formula; case; theory; remark; result
amorphous HfO2 with 6.7 OH/nm²; "reaction O-H* + Hf(NMe2)4 → O-Hf(NMe2)3* + HNMe2 (Hf(NMe2)4 = tetrakis(dimethylamido)hafnium) at a full inhibitor layer of HCOOH (bound by HCOOH + OH* → CHO2* + H2O; 6.7 per nm²), less one molecule per cell,, surface cell area 1.19 nm²"; HSE06-D3(BJ)//r2SCAN+rVV10; "not checked against measurements; one patch of a glass that a learned potential made; other bonds change too; the inhibitors move aside, over an unknown barrier"; "reaction energy (from the separated reactants to the adsorbed products) -1.32 eV; reaction energy (from the separated reactants to the separated products) -0.96 eV"
clean molybdenum (110) surface; "reaction InCp → In* + C5H5* (InCp = (cyclopentadienyl)indium) at a full inhibitor layer of (dimethylamino)trimethylsilane (bound by SiMe3(NMe2) → SiC5H14N* + ½ H2; 2.0 per nm²), less one molecule per cell,, surface cell area 1.54 nm²"; r2SCAN+rVV10; -; "reacting In-C distance at the transition state (shortest of 5) 2.90 Å; reacting In-C distance at the transition state (longest of 5) 4.39 Å; reacting In-Mo distance at the transition state 4.19 Å; reacting C-Mo distance at the transition state 2.43 Å"
pristine (100) surface of TiN; "(ethylcyclopentadienyl)(pyrrolyl)ruthenium adsorbed on a full inhibitor layer of butanethiol (bound by BuSH → C4H9S* + ½ H2; 5.6 per nm²), less one molecule per cell,, surface cell area 1.78 nm²"; r2SCAN+rVV10; "not checked against measurements; the reference layer relaxed to a lower form"; molecular adsorption energy (negative if bound) -0.56 eV
clean ruthenium (0001) surface; "reaction Ru(EtCp)2 → C14H17Ru* + H* (by C-H scission; Ru(EtCp)2 = bis(ethylcyclopentadienyl)ruthenium) at a full inhibitor layer of benzenethiol (bound by PhSH → C6H5S* + ½ H2; 1.9 per nm²), surface cell area 1.57 nm²"; r2SCAN+rVV10; the inhibitors move aside, over an unknown barrier; "reacting C-H distance at the transition state 1.59 Å; reacting H-Ru distance at the transition state 1.69 Å; reacting C-Ru distance at the transition state 2.23 Å"
bare W(110); "WF6 adsorbed on a full inhibitor layer of aniline (bound by aniline → C6H6N* + ½ H2; 2.7 per nm²), less one molecule per cell,, 1.48 nm² cell"; transition-state theory on rev-vdW-DF2//r2SCAN+rVV10; "not checked against measurements; with estimated vibrations"; "Arrhenius activation energy of molecular desorption (400 °C) 2.80 eV; log10 of the rate constant of molecular desorption in s⁻¹ (250 °C) -9.3; log10 of the rate constant of molecular desorption in s⁻¹ (400 °C) -3.3; log10 of the rate constant of molecular desorption in s⁻¹ (550 °C) 0.5"
hydroxylated hexagonal La2O3(0001) (10.0 OH/nm²); "reaction O-H* + HfCl4 → O-HfCl3* + HCl at a full inhibitor layer of butanethiol (bound by BuSH + OH* → C4H9S* + H2O; 5.8 per nm²), less one molecule per cell,, supercell area 1.20 nm², p_gas = 10 Pa"; transition-state theory on optB88-vdW//r2SCAN+rVV10; "not checked against measurements; from a constrained structure, not a true saddle; the separated products may be too high; the slab has a lower form; the surface has many forms, and lower ones may exist; the true top may be higher; with estimated vibrations"; "log10 of the net rate per site in s⁻¹, ignoring competing reactions (150 °C) -0.7; log10 of the net rate per site in s⁻¹, ignoring competing reactions (250 °C) -0.6; log10 of the net rate per site in s⁻¹, ignoring competing reactions (350 °C) -0.6"
model native oxide of Mo: a-MoO3, 4.1 OH nm⁻²; "reaction O-H* + Ru(tmm)(CO)3 → O-Ru(CO)3(tmm·H)* (Ru(tmm)(CO)3 = tricarbonyl(trimethylenemethane)ruthenium) at a full inhibitor layer of aniline (bound by aniline + OH* → C6H6N* + H2O; 2.7 per nm²), surface cell area 1.46 nm²"; r2SCAN+rVV10; "not checked against measurements; a structure isn't fully relaxed; a surface atom is drawn up, over an unknown barrier; one patch of a glass that a learned potential made"; reaction energy (from the separated reactants to the adsorbed products) 0.10 eV
amorphous SiO2 with a methylated surface, used as a model of SiOCH, having 2.8 Si-CH3 and 1.4 OH per square nanometer; "reaction C4H11O3Si* + H2 → Si(nBu)(OH)3 + H* at a full inhibitor layer of butyltrihydroxysilane (bound by Si(nBu)(OH)3 → SiC4H11O3* + H*; 2.8 per nm²), surface cell area 1.45 nm²"; ωB97M-V//r2SCAN+rVV10; "r2SCAN+rVV10 missed its lab check on layers' densities and losses; one patch of a glass that a learned potential made; the slab may have a lower form"; "activation barrier (from the adsorbed state) 2.71 eV; transition-state energy (relative to the separated reactants) 2.60 eV; reaction energy (from the separated reactants to the adsorbed products) 1.41 eV; reaction energy (from the separated reactants to the separated products) 2.40 eV; desorption energy of the gaseous product 0.99 eV"
amorphous Si3N4 with 4.3 NH2 and 4.3 NH per nm²; "reaction N-H* + Ru(EtCp)2 → N-Ru(EtCp)* + EtCpH (Ru(EtCp)2 = bis(ethylcyclopentadienyl)ruthenium) at a full inhibitor layer of 1,2-ethanedithiol (bound by ethanedithiol + NH2* → C2H5S2* + NH3; 3.4 per nm²), less one molecule per cell,, 1.16 nm² cell, gas at 10 Pa"; transition-state theory on optB88-vdW//r2SCAN+rVV10; "not checked against measurements; a lower path may exist; an unconfirmed saddle; its edge-sharing tetrahedra may be unusually reactive; one patch of a glass that a learned potential made; the reference layer relaxed to a lower form; the separated products may be too high; the slab has a lower form; with estimated vibrations"; "log10 of the net rate per site in s⁻¹, ignoring competing reactions (150 °C) -21.8; log10 of the net rate per site in s⁻¹, ignoring competing reactions (250 °C) -17.9; log10 of the net rate per site in s⁻¹, ignoring competing reactions (350 °C) -15.2"
bare Cu(111); "reaction [C7H8N]* + HfCl4 → Cl* + [C7H8N]HfCl3 at a full inhibitor layer of p-toluidine (bound by toluidine → C7H8N* + ½ H2; 4.0 per nm²), 1.48 nm² cell"; rev-vdW-DF2//r2SCAN+rVV10; "not checked against measurements; the top may be a constrained point on the way into the layer"; transition-state energy (relative to the separated reactants) 0.31 eV
Si0.5Ge0.5(100):OH,H with OH on Si and H on Ge in each dimer, alternating sides along the row; tetrakis(dimethylamido)hafnium adsorbed, supercell area 1.22 nm², p_gas = 10 Pa; transition-state theory on ωB97M-V//r2SCAN+rVV10; "not checked against measurements; one random arrangement of the alloy"; log10 of the equilibrium fractional coverage by the intact molecule, ignoring reactions (250 °C) -9.1
Si(100)-(2×1) surface with one NH2 and one H per dimer and all NH2 groups aligned on one side of the row; reaction Si-H* + Hf(MeCp)2Me(OMe) → Si-Hf(MeCp)2(OMe)* + CH4 (Hf(MeCp)2Me(OMe) = methoxo(methyl)bis(methylcyclopentadienyl)hafnium), surface cell area 1.18 nm²; r2SCAN+rVV10; -; length of the new Hf-Si bond in the product 2.93 Å